First-principles data

Task: estimate the HSE06 (relaxed in HSE06) result for O_i in a-InGaZnO4 (at a site where it rests at charge 0 as a peroxide ion, with O bonded to In at 2.22 Å, and O bonded to Ga at 1.92 Å, Ga at 2.08 Å, In at 2.39 Å) (remark: a learned potential made the glass; not checked against measurements, and a related check on crystals missed; one site in one model; includes a lasting rearrangement of the glass).
Answer: (0/−) thermodynamic transition level below the conduction band edge 1.10 eV, (−/2−) thermodynamic transition level below the conduction band edge 1.35 eV, (0/2−) thermodynamic transition level above the valence band edge 1.51 eV, (0/−) thermodynamic transition level above the valence band edge 1.63 eV and (−/2−) thermodynamic transition level above the valence band edge 1.38 eV